Computed values

compound	space group	system	theory	remark	result
amorphous InZnO_x (In/Zn = 1/1)	-	O atom (bonded to 4 In and 1 Zn; to 3 In and 1 Zn without the defect; 3.89 Å from the defect) at an O vacancy with one H 2.2 Å away (charge -1; as H on metal; the missing O was bonded to 2 In and 1 Zn; the metals nearest to the vacant site are In at 1.6 Å, In at 1.8 Å, Zn at 2.3 Å, In at 3.2 Å and In at 3.3 Å)	r2SCAN meta-GGA	such values missed their lab check; a learned potential made the glass; the structure isn't a minimum in HSE06; it may ionize in a larger cell; metals trap two of the electrons, and in HSE06 such forms are almost never as stable as charge +1; the sign means little, as η is near 1	C_Q(¹⁷O) -1.41 MHz; EFG asymmetry parameter η 0.94
ordered In0.25Al0.75As	P-43m, #215	H interstitial, ordered alloy	r²SCAN with HSE06 band edges	a lower state may be missing	(1-/1+) thermodynamic transition level above the valence band edge 0.98 eV; (1-/1+) thermodynamic transition level below the conduction band edge 1.17 eV
MoP	P-6m2, #187	vacancy-mediated migration of Ge, occupying the P lattice site, associated with a missing P atom	PBEsol on r²SCAN geometries	not checked against measurements	solute–vacancy binding energy (positive = attractive) 0.01 eV
amorphous InZnO_x (In/Zn = 1/2)	-	12 O atoms (those within 4 Å of the defect) at an O vacancy holding one H (charge +1; as H on metal; the missing O was bonded to 2 In and 2 Zn; nearest metals Zn at 1.9 Å, In at 2.3 Å, Zn at 2.6 Å, In at 2.7 Å and Zn at 3.1 Å)	r2SCAN meta-GGA	not checked against measurements; a learned potential made the glass; without the cell's charged background, about 0.2 eV higher per unit of positive charge	average initial-state O 1s BE shift vs. the same atoms in the defect-free cell 0.13 eV
amorphous In-Ga-Zn oxide (In:Ga:Zn = 1:4:1)	-	O atom (bonded to 1 In, 1 Ga and 1 Zn; 3.11 Å from the defect) at an O vacancy holding one H (charge +1; as H on metal; the missing O was bonded to 1 In, 1 Ga and 2 Zn; nearest metals Zn at 1.9 Å, Zn at 1.9 Å, In at 2.2 Å, Ga at 2.5 Å and Ga at 3.6 Å)	HSE06 on r²SCAN geometries	such values missed their lab check; a learned potential made the glass	C_Q(¹⁷O) 5.11 MHz
formation of [Cd(C3H4N2)2(H2O)4]²⁺ from [Cd(C3H4N2)(H2O)5]²⁺ and C3H4N2 in aqueous solution with release of H2O	-	ligand, in any protonation state: pyrazole	ωB97M-V/C-PCM//B3LYP-D4 with no outer waters	the same calculation in ωB97M-V/SMD missed its lab check	log₁₀ K_bind (25 °C) 2.9
amorphous Ga-Zn oxide (Ga:Zn = 1:5)	-	O atom (of a hydroxyl; neighbours Zn at 1.92 Å (which has 4 O), Zn at 1.95 Å (4 O); H at 0.991 Å; 0.99 Å from the defect) at interstitial H (charge +1; as a hydroxyl; nearest metals Zn at 2.5 Å, Zn at 2.5 Å, Zn at 2.6 Å, Zn at 2.8 Å and Zn at 2.9 Å)	r2SCAN meta-GGA	not checked against measurements; a learned potential made the glass; includes a lasting rearrangement of the glass; without the cell's charged background, about 0.2 eV higher per unit of positive charge; with the core hole its sign may differ	O 1s XPS binding energy shift (initial-state approximation) referenced to the mean of all O sites in the defect-free film 0.40 eV; O 1s binding energy shift in the initial-state approximation, relative to the same atom without the defect 0.95 eV
α-AlF3 (11-20)	-	reaction Al* + 3 F* + 3 H(Me2amd)(g) → Al vacancy + Al(Me2amd)3(g) + 3 HF(g) (Me2amd = N,N'-dimethylacetamidinate) at a top Al atom (originally bonded to 5 F), 1.39 nm² slab cell	HSE06-D3(BJ)//r²SCAN+rVV10	r2SCAN+rVV10 missed its lab check on which materials etch	energy change of the overall reaction per etched atom 4.64 eV
O interstitial in amorphous In-Ga-O (In:Ga = 1:5)	-	where, in charge state 0, a peroxide bond joins an O with 2.00 and 2.09 Å bonds to Ga and an O with 1.87 and 1.99 Å bonds to Ga, E_F at the conduction band bottom, referenced to half the energy of O2	DD-PBE0	a learned potential made the glass; not checked against measurements, and a related check on crystals missed; a single hole may be bound too weakly; one site in one model	ΔE_f (charge -1) -0.11 eV
C	Fd-3m, #227	N-Si pair (N_C–Si_C), charge 0, spin 1/2, about Cs symmetry, nucleus: C with 4 C at 1.53 to 1.54 Å, 3.72 Å from the atom with the most spin, mean of 2 alike	PBEsol on HSE06 geometries	-	¹³C isotropic hyperfine parameter a_iso 14.5 MHz; dipolar ¹³C hyperfine coupling constant T (A∥ = a_iso + 2T) 1.18 MHz; spin-up minus spin-down electron count in the atom's Voronoi cell 0.011 electrons
amorphous InZnO_x (In/Zn = 1/3)	-	Zn atom (bonded to 3 O; to 4 O without the defect; 1.47 Å from the defect) at an O vacancy with one H 3.0 Å away (charge -1; as H on metal; the missing O was bonded to 1 In and 3 Zn; the metals nearest to the vacant site are Zn at 1.4 Å, Zn at 1.5 Å, In at 2.1 Å, Zn at 2.5 Å and Zn at 3.2 Å)	LAK on r²SCAN geometries	such values missed their lab check; a learned potential made the glass; it may ionize in a larger cell; metals trap two of the electrons, and in HSE06 such forms are almost never as stable as charge +1	C_Q (e²qQ/h) of ⁶⁷Zn 14.7 MHz
reaction ScCp3(g) + 3/2 [AlI3]2(g) + 6 H2(g) → Al3Sc(s) + 3 CpH(g) + 9 HI(g)	-	-	rev-vdW-DF2	this method missed its lab check, putting depositions too far uphill	electronic energy change of the reaction, ΔE 11.05 eV; Δ_rG at 200 °C, p_i = 1 bar for every gas 8.06 eV; Δ_rG at 300 °C, p_i = 1 bar for every gas 7.48 eV; Δ_rG at 400 °C, p_i = 1 bar for every gas 6.91 eV
fragmentation of Ir(100)-bound BHOC(CF3)(CHC(CF3)(O)) into BH and hexafluoroacetylacetonate (hfac) adsorbates	-	hfac: hexafluoroacetylacetonate	harmonic transition-state theory on optB88-vdW//rev-vdW-DF2	the same calculation in rev-vdW-DF2 missed its lab check on barriers	log10 of the rate constant of the forward reaction in s⁻¹ at 200 °C 5.2; log10 of the rate constant of the forward reaction in s⁻¹ at 300 °C 6.5; log10 of the rate constant of the forward reaction in s⁻¹ at 400 °C 7.5; log₁₀(k_−1/s⁻¹), reverse step, per site with θ = 1 for each reacting adsorbate, T = 300 °C 3.5
thermal (plasma-free) ALD of Ni on Ni(111), Ni(CH2CHCH2)2 + H2 chemistry	-	doses: 10 Pa for 2 s then 100 Pa for 10 s, with 5 s purges	a mean-field microkinetic model on r²SCAN+rVV10//rev-vdW-DF2 (worse than guessing on published processes)	this model missed its lab check; the model has no sink for the precursor's carbon, so any that stays limits growth; self-limited growth	net Ni GPC at 200 °C 1.8 atoms/nm²; net Ni GPC at 300 °C 2.4 atoms/nm²
aminated monoclinic HfO2(001), with 3.8 bridging NH2 and 3.8 bridging OH per nm², then modified (added HF: 5.7 per nm²)	-	recoil ejection of NH3 from the surface, kick along the outward normal to the group NH3 as a whole, which has no covalent bonds to the surface and whose N lies 0.73 Å below the highest atom, 1.06 nm² cell at 0 K	HSE06 on r²SCAN geometries	not checked against measurements	neutral NH3 removal energy at frozen geometry 0.63 eV
ferroelectric t-BaTiO3(001) (P4mm) between (001)-oriented platinum plates with no voltage across them	-	17 cation planes thick, ending in TiO2, fcc Pt strained to fit the film, abrupt single-domain model, with Sn in place of all the outermost cations at its top interface, polarized toward the top interface, reached by spontaneous reversal from the opposite polarity, planes counted from the interface that the polarization points away from	r²SCAN+rVV10	not checked against measurements	mean QTAIM charge of the cations in cation plane 13 2.28 e; mean QTAIM charge of the cations in cation plane 14 1.57 e; mean QTAIM charge of the cations in cation plane 15 2.27 e; mean QTAIM charge of the cations in cation plane 16 1.58 e; mean QTAIM charge of the cations in cation plane 17 2.26 e